DFT results

We ran PBEsol on the (11-20) surface of AgAl in P-6m2 (4.4 Å film) and found that its surface energy is 1.2 J/m2. We ran r2SCAN on a HfTaNbC<sub>3</sub>(010) slab in Imm2 (4.5 Å slab) and found that its surface energy is 1.9 J/m2. We ran PBEsol on an ordered Cd<sub>0.5</sub>Zn<sub>0.5</sub>S(11-20) slab in R3m (8.0 Å slab) and found that its ionization potential is 6.1 eV. We ran PBE on a Fe<sub>2</sub>CoPd(110) slab in P4/mmm (7.8 Å slab) and found that its mean distance to the nearest neighbour is 2.467 Å, its distance between the film's outermost nuclei is 5.908 Å and its shortest distance between two atoms is 2.391 Å.